Simulation summary

Formula & Functional & Remark & Result \\
\hline
amorphous 94.2SiO₂·5.8P₂O₅ & r²SCAN with HSE06's shift & a learned potential made the glass & calculated optical band gap (Tauc) 7.935 eV; n(633 nm) 1.491 \\
amorphous Si76N24 at 2.463 g/cm³ & r²SCAN & a learned potential made the glass & dielectric constant κ (static) 13.316 \\